Calculated properties

## tetragonal Al3AgSr (I4mm, No. 107), spin-orbit: if heavy
r²SCAN results
phonon-limited resistivity at room temperature along the most conductive direction (r2SCAN, with any spin-orbit correction): 11.64 μΩ·cm
maximum-to-minimum directional resistivity ratio from r2SCAN with any spin-orbit coupling correction: 1.25
phonon-limited electrical resistivity at 77 K from the Ziman formula: 1.82 μΩ·cm
relative increase in electron-phonon resistivity with temperature at room temperature in r²SCAN (spin-orbit correction included, if any): 0.371 % per K
electron Drude lifetime τ_D at room temperature from r2SCAN, with spin–orbit correction if any: 13.1 fs
r²SCAN intraband plasma frequency with spin-orbit coupling correction, if any: 5.47 eV

## hexagonal Sc2B2Se (P-6m2, No. 187), spin-orbit: if heavy
r²SCAN results
phonon-limited resistivity at room temperature along the most conductive direction (r2SCAN, with any spin-orbit correction): 15.92 μΩ·cm
maximum-to-minimum directional resistivity ratio from r2SCAN with any spin-orbit coupling correction: 2.13
Ziman resistivity ρ_e-ph at T = 77 K (r²SCAN plus SOC correction, if any): 0.97 μΩ·cm
relative increase in electron-phonon resistivity with temperature at room temperature in r²SCAN (spin-orbit correction included, if any): 0.482 % per K
electron Drude lifetime τ_D at room temperature from r2SCAN, with spin–orbit correction if any: 13.9 fs
r²SCAN intraband plasma frequency with spin-orbit coupling correction, if any: 4.27 eV

## hexagonal Cu2Ba (P6/mmm, No. 191), spin-orbit: if heavy
r²SCAN results
phonon-limited resistivity at room temperature along the most conductive direction (r2SCAN, with any spin-orbit correction): 15.08 μΩ·cm
maximum-to-minimum directional resistivity ratio from r2SCAN with any spin-orbit coupling correction: 1.37
Ziman resistivity ρ_e-ph at T = 77 K (r²SCAN plus SOC correction, if any): 3.38 μΩ·cm
relative increase in electron-phonon resistivity with temperature at room temperature in r²SCAN (spin-orbit correction included, if any): 0.345 % per K
electron Drude lifetime τ_D at room temperature from r2SCAN, with spin–orbit correction if any: 17.3 fs
r²SCAN intraband plasma frequency with spin-orbit coupling correction, if any: 4.13 eV

## hexagonal CoGe (P-62m, No. 189), spin-orbit: if heavy
r²SCAN results
phonon-limited resistivity at room temperature along the most conductive direction (r2SCAN, with any spin-orbit correction): 2.33 μΩ·cm
maximum-to-minimum directional resistivity ratio from r2SCAN with any spin-orbit coupling correction: 23.07
Ziman resistivity ρ_e-ph at T = 77 K (r²SCAN plus SOC correction, if any): 0.90 μΩ·cm
relative increase in electron-phonon resistivity with temperature at room temperature in r²SCAN (spin-orbit correction included, if any): 0.371 % per K
electron Drude lifetime τ_D at room temperature from r2SCAN, with spin–orbit correction if any: 30.2 fs
r²SCAN intraband plasma frequency with spin-orbit coupling correction, if any: 5.01 eV

## rhombohedral Sc2B2N (R-3m, No. 166), spin-orbit: if heavy
r²SCAN results
phonon-limited resistivity at room temperature along the most conductive direction (r2SCAN, with any spin-orbit correction): 15.49 μΩ·cm
maximum-to-minimum directional resistivity ratio from r2SCAN with any spin-orbit coupling correction: 1.51
Ziman resistivity ρ_e-ph at T = 77 K (r²SCAN plus SOC correction, if any): 0.50 μΩ·cm
relative increase in electron-phonon resistivity with temperature at room temperature in r²SCAN (spin-orbit correction included, if any): 0.537 % per K
electron Drude lifetime τ_D at room temperature from r2SCAN, with spin–orbit correction if any: 18.9 fs
r²SCAN intraband plasma frequency with spin-orbit coupling correction, if any: 3.85 eV

## rhombohedral Be15Cu2Mg2 (R-3m, No. 166), spin-orbit: if heavy
r²SCAN results
phonon-limited resistivity at room temperature along the most conductive direction (r2SCAN, with any spin-orbit correction): 15.74 μΩ·cm
maximum-to-minimum directional resistivity ratio from r2SCAN with any spin-orbit coupling correction: 2.04
Ziman resistivity ρ_e-ph at T = 77 K (r²SCAN plus SOC correction, if any): 1.13 μΩ·cm
phonon-limited TCR at room temperature: 0.510 % per K
electron Drude lifetime τ_D at room temperature from r2SCAN, with spin–orbit correction if any: 10.3 fs
r²SCAN intraband plasma frequency with spin-orbit coupling correction, if any: 4.46 eV

## cubic ZrSc3N4 (Pm-3m, No. 221), spin-orbit: if heavy
r²SCAN results
phonon-limited resistivity at room temperature along the most conductive direction (r2SCAN, with any spin-orbit correction): 11.74 μΩ·cm
maximum-to-minimum directional resistivity ratio from r2SCAN with any spin-orbit coupling correction: 1.00
phonon-limited electrical resistivity at 77 K from the Ziman formula: 0.45 μΩ·cm
relative increase in electron-phonon resistivity with temperature at room temperature in r²SCAN (spin-orbit correction included, if any): 0.523 % per K
electron Drude lifetime τ_D at room temperature from r2SCAN, with spin–orbit correction if any: 16.9 fs
r²SCAN intraband plasma frequency with spin-orbit coupling correction, if any: 4.96 eV

## La3CuO (Pnma), spin-orbit: if heavy
r²SCAN results
phonon-limited resistivity at room temperature along the most conductive direction (r2SCAN, with any spin-orbit correction): 127.94 μΩ·cm
maximum-to-minimum directional resistivity ratio from r2SCAN with any spin-orbit coupling correction: 1.37
Ziman resistivity ρ_e-ph at T = 77 K (r²SCAN plus SOC correction, if any): 31.67 μΩ·cm
relative increase in electron-phonon resistivity with temperature at room temperature in r²SCAN (spin-orbit correction included, if any): 0.345 % per K
electron Drude lifetime τ_D at room temperature from r2SCAN, with spin–orbit correction if any: 7.7 fs
r²SCAN intraband plasma frequency with spin-orbit coupling correction, if any: 2.06 eV